Simulation summary

oxygen on a monolayer of Ir on Ir on Pd(111) at +0.6% strain / the mean of r²SCAN and BEEF-vdW / O adsorption energy at 1/4 ML coverage -1.81 eV / adsorption energy of oxygen on increasing the coverage from 1/4 to 1/2 ML -1.48 eV / incremental adsorption energy of O from 1/2 to 1 ML coverage -0.77 eV / work function at 1/4 ML relative to the clean surface 0.11 eV / perpendicular stretch frequency ν$_⊥$ of O adatoms at 1/4 ML 417 1/cm / energy cost of switching the first and second atomic layers with O on the surface 0.00 eV per atom
+3%-strained Re(1 ML)/Pd(111) surface with adsorbed oxygen / the mean of r²SCAN and BEEF-vdW / O adsorption energy at 1/4 ML coverage -3.97 eV / energy cost of switching the first and second atomic layers with O on the surface 0.62 eV per atom